At the optB88-vdW//r²SCAN+rVV10 level, the reaction O-H* + MoF6 → O-MoF5* + HF at a full inhibitor layer of acetic acid (bound by AcOH + OH* → C2H3O2* + H2O; 5.4 per nm²), less one molecule per cell, on a-Al2O3 (7.2 OH/nm²) (1.11 nm² surface unit cell) (remark: not checked against measurements; one patch of a glass that a learned potential made; the reference layer relaxed to a lower form; the slab has a lower form) shows a transition-state energy relative to the separated reactants of 1.10 eV, an activation barrier from the adsorbed state of 1.74 eV, an E_TS(inhibited) − E_TS(uninhibited), each at its best site of 2.03 eV, an adsorbed-product state energy with respect to the isolated reactants of -0.29 eV and a net reaction energy with reactants and products at infinite separation of 0.16 eV.

At the rev-vdW-DF2//r²SCAN+rVV10 level, the reaction [C4H7O2]* + Ru(EtCp)2 → EtCp* + [C4H7O2]Ru(EtCp) (Ru(EtCp)2 = bis(ethylcyclopentadienyl)ruthenium) at a full inhibitor layer of butanoic acid (bound by nPrCOOH + OH* → C4H7O2* + H2O; 3.4 per nm²), less one molecule per cell, on a-SiO2 (4.1 OH/nm²) (1.45 nm² surface unit cell) (remark: not checked against measurements; from a constrained structure, not a true saddle; one patch of a glass that a learned potential made; the slab has a lower form) shows a transition-state energy relative to the separated reactants of 3.27 eV and an activation barrier from the adsorbed state of 3.98 eV.

At the ωB97M-V//r²SCAN+rVV10 level, the reaction [C2H3O2]* + Hf(MeCp)2Me(OMe) → Me* + [C2H3O2]Hf(MeCp)2(OMe) (Hf(MeCp)2Me(OMe) = methoxo(methyl)bis(methylcyclopentadienyl)hafnium) at a full inhibitor layer of acetic acid (bound by AcOH + NH2* → C2H3O2* + NH3; 4.3 per nm²), less one molecule per cell, on amorphous Si3N4 with 4.3 NH2 and 4.3 NH per nm² (1.16 nm² cell) (remark: not checked against measurements; an unconfirmed saddle; its edge-sharing tetrahedra may be unusually reactive; one patch of a glass that a learned potential made; the slab has a lower form) shows a transition-state energy relative to the separated reactants of 1.10 eV and an activation barrier from the adsorbed state of 2.32 eV.

According to optB88-vdW//r²SCAN+rVV10, the reaction MoCl5 → MoCl5* (between the inhibitors) at a full inhibitor layer of acetylacetone (enol) (bound by Hacac → C5H7O2* + ½ H2; 2.5 per nm²) on bare Ru(0001) (1.57 nm² cell) (remark: not checked against measurements; the inhibitors move aside, over an unknown barrier; the top may be a constrained point on the way into the layer) has a transition-state energy relative to the separated reactants of -1.05 eV.